P on O's site in alpha-Al2O3 (space group R-3c) (net spin 1 μB at charge 0 and 0 μB at charge -1) was studied in DD-r²SCAN, where its acceptor ionization energy (1−/0) equals 5.50 eV and its (1−/0) defect level below the bottom of the conduction band equals 4.65 eV. A vacancy of Hf in monoclinic HfO2 (space group P21/c) (net spin 1 μB at charge -1 and 0 μB at charge -2, in a metastable form at charge -1) was studied in HSE06 (remark: one charge is never the lowest (negative U)), where its (2−/1−) defect level above the top of the valence band equals 2.04 eV and its (2−/1−) defect level below the bottom of the conduction band equals 3.68 eV. molybdenum interstitial in amorphous hydrogenated silicon, 10 at.% hydrogen (ground-state site in each structural model, averaged over models) was studied in DD-PBE0 on r²SCAN geometries (remark: not checked against measurements; a learned potential made the glass; charge or spin leaves the guest in some cells; an electronic state is unsure), where its (1+/2+) defect level above the top of the valence band equals 0.40 eV and its (0/1+) defect level above the top of the valence band equals 0.61 eV. Within HSE06, Pb(Mo) in molybdenite (MoS2) (space group #194) (remark: spin-orbit coupling matters here, and is left out) is found to have an acceptor ionization energy (1−/0) of 0.38 eV, a (1−/0) defect level below the bottom of the conduction band of 1.07 eV, a (2−/1−) defect level above the top of the valence band of 0.98 eV and a (2−/1−) defect level below the bottom of the conduction band of 0.47 eV. Mg(Be) in alpha-BeO was studied in DD-RSH-CAM (remark: the carriers may be the host's own; the host's gap may be too wide), where its (2−/0) defect level above the top of the valence band equals 10.53 eV and its (2−/0) defect level below the bottom of the conduction band equals 1.15 eV. Sn(Cd) in wurtzite CdSe was studied in HSE06 (remark: spin-orbit coupling matters here, and is left out; a charge may not be stable), where its (1+/2+) defect level above the top of the valence band equals 1.03 eV, its (1+/2+) defect level below the bottom of the conduction band equals 0.56 eV, its (0/1+) defect level above the top of the valence band equals 1.25 eV and its donor ionization energy (0/1+) equals 0.34 eV. Within HSE06, Fe-for-Mo substitution in a freestanding 2H-phase MoSe2 monolayer (remark: such values missed their lab check) is found to have an acceptor ionization energy (1−/0) of 1.06 eV, a (1−/0) defect level below the bottom of the conduction band of 0.92 eV and a vacuum-referenced (0/-1) charge transition level of -4.66 eV. Ti(Ca) in cubic CaF2 was studied in r²SCAN with HSE06 band edges (remark: less sure for a partly filled d or f shell; a charge may not be stable; the host's gap may be too narrow; this method missed its lab check), where its (2−/0) defect level above the top of the valence band equals 9.18 eV and its (2−/0) defect level below the bottom of the conduction band equals 0.27 eV. Ta(Zn) in zinc-blende ZnSe was studied in G₀W₀@r²SCAN + r²SCAN relaxation energies (remark: spin-orbit coupling matters here, and is left out; less sure for a partly filled d or f shell; an unsure finite-size correction; the host's gap may be too narrow; not converged with the cell's size; not checked against measurements), where its (2+/3+) defect level above the top of the valence band equals 0.75 eV. Within HSE06, the C(N)-O(N) associate in wurtzite AlN (space group #186) (global-minimum configuration found for each charge state) (remark: the pair may not be bound; not checked against measurements) is found to have a (1+/2+) defect level above the top of the valence band of 0.21 eV, a pressure coefficient of the energy separation from the VBM up to the (+2/+1) level of -8 meV/GPa and a pressure coefficient of the depth of the (+2/+1) charge transition level below the conduction band edge of 52 meV/GPa. Interstitial H in α-quartz SiO2 (space group P3221) (net spin 1 μB at charge 0 and 0 μB at charge -1) was studied in DD-r²SCAN (remark: one charge is never the lowest (negative U)), where its acceptor ionization energy (1−/0) equals 6.59 eV and its (1−/0) defect level below the bottom of the conduction band equals 3.99 eV. The V(B)-V(N) associate in BN (space group #216) (global-minimum configuration found for each charge state) was studied in DD-r²SCAN (remark: not checked against measurements), where its (2−/1−) defect level above the top of the valence band equals 3.26 eV, its pressure coefficient of the energy separation from the VBM up to the (-1/-2) level equals 5 meV/GPa and its pressure coefficient of the depth of the (-1/-2) charge transition level below the conduction band edge equals -1 meV/GPa. Ru(i) in zincite (ZnO) was studied in DD-RSH-CAM (remark: a lower state may be missing; less sure for a partly filled d or f shell; a charge may not be stable; the host's gap may be too wide; this method missed its lab check), where its (1+/2+) defect level above the top of the valence band equals 3.56 eV, its (1+/2+) defect level below the bottom of the conduction band equals 0.38 eV, its (0/1+) defect level above the top of the valence band equals 3.66 eV and its donor ionization energy (0/1+) equals 0.28 eV. Within HISS, Nb(Ga) in CuAu-I ordered InGaAs2 (space group #115) (overall spin moment 1 μB when the defect charge is +1, 2 μB when it is 0) (remark: this method missed its lab check) is found to have a (0/1+) defect level above the top of the valence band of 0.35 eV and a donor ionization energy (0/1+) of 0.60 eV. Al(i) in cubic CdS (space group #216) was studied in HSE06 + a hydrogenic model with r²SCAN's band mass (remark: a lower state may be missing; this method missed its lab check), where its (2+/3+) defect level above the top of the valence band equals 1.86 eV, its (2+/3+) defect level below the bottom of the conduction band equals 0.25 eV, its (1+/2+) defect level above the top of the valence band equals 2.00 eV and its (1+/2+) defect level below the bottom of the conduction band equals 0.11 eV. In(Ti) in rutile TiO2 (space group #136) was studied in r²SCAN with HSE06 band edges + a polaron self-interaction correction (remark: the host's gap is unsure; this method missed its lab check), where its acceptor ionization energy (1−/0) equals 0.07 eV and its (1−/0) defect level below the bottom of the conduction band equals 3.31 eV. Within DD-RSH-CAM, Mo(Ge) in diamond-cubic Ge (space group #227) (remark: an unsure finite-size correction; spin-orbit coupling matters here, and is left out; less sure for a partly filled d or f shell; a charge may not be stable; this method missed its lab check) is found to have an acceptor ionization energy (1−/0) of 0.65 eV and a (1−/0) defect level below the bottom of the conduction band of 0.06 eV. Within PBEsol on r²SCAN geometries, an extra Ir atom in hydrogenated amorphous silicon nitride (SiN:H) with 20% H (mean over cells' lowest sites) (remark: not checked against measurements; the glass is a bond-switching model; this method may prefer other sites) is found to have a (1−/1+) defect level above the top of the valence band of 1.48 eV. N(O) in m-ZrO2 (global-minimum configuration found for each charge state) was studied in DD-r²SCAN (remark: its two charges lie on unlike sites or axes; not checked against measurements), where its (1−/2+) defect level above the top of the valence band equals 2.18 eV, its pressure coefficient of the energy separation from the VBM up to the (+2/-1) level equals 1 meV/GPa and its pressure coefficient of the depth of the (+2/-1) charge transition level below the conduction band edge equals 1 meV/GPa. Cl on Se's site beside a vacancy of Se across the layer in free-standing monolayer 2H-WSe2 was studied in r²SCAN+rVV10 (remark: such values missed their lab check), where its (0/1+) defect level above the top of the valence band equals 0.58 eV, its donor ionization energy (0/1+) equals 1.12 eV, its vacuum-referenced (+1/0) charge transition level equals -4.76 eV, its acceptor ionization energy (1−/0) equals 1.55 eV, its (1−/0) defect level below the bottom of the conduction band equals 0.16 eV and its vacuum-referenced (0/-1) charge transition level equals -3.80 eV. P(Si) in zircon-type ZrSiO4 (global-minimum configuration found for each charge state) was studied in DD-r²SCAN (remark: not checked against measurements), where its (1−/1+) defect level above the top of the valence band equals 6.52 eV, its pressure coefficient of the energy separation from the VBM up to the (+1/-1) level equals 21 meV/GPa and its pressure coefficient of the depth of the (+1/-1) charge transition level below the conduction band edge equals 6 meV/GPa. vacant Si site in freestanding monolayer MoSi2N4 was studied in r²SCAN+rVV10 (remark: an unsure charge correction; such values missed their lab check), where its (2−/1−) defect level above the top of the valence band equals 1.01 eV, its (2−/1−) defect level below the bottom of the conduction band equals 0.90 eV and its vacuum-referenced (-1/-2) charge transition level equals -4.47 eV. Within rev-vdW-DF2, an adatom of Zr on free-standing monolayer 2H-WS2 (remark: such values missed their lab check) is found to have a (1+/2+) defect level above the top of the valence band of -0.04 eV, a (1+/2+) defect level below the bottom of the conduction band of 1.91 eV and a vacuum-referenced (+2/+1) charge transition level of -5.97 eV. Within DD-r²SCAN, Li(Ga) in 3C-GaP (global-minimum configuration found for each charge state) (remark: not checked against measurements) is found to have a (2−/1−) defect level above the top of the valence band of 0.48 eV, a pressure coefficient of the energy separation from the VBM up to the (-1/-2) level of -6 meV/GPa and a pressure coefficient of the depth of the (-1/-2) charge transition level below the conduction band edge of -12 meV/GPa.